## Sc₅SeS₄ (R3̄m, #166), Te_Se, 1 in 4
r2SCAN+SOC results
remark: doubtful: it includes the strain energy of another functional's geometry
substitution energy: 1.37 eV

## Sc₄GeN₃ (P6₃/mmc, #194), Pb_Ge, 1 in 6
r2SCAN meta-GGA results
density of states within about 0.4 eV of the Fermi level: 0.190 states/eV per atom

## ZrIrGa2 (Cmcm), (010) surface, 9.7 Å film
HSE12s results
work function: 3.82 eV

## MnPd₂O₆ (P3̄1m, #162), freestanding sheet, 1 layer
rVV10 results
net magnetic moment: 0.33 μB per atom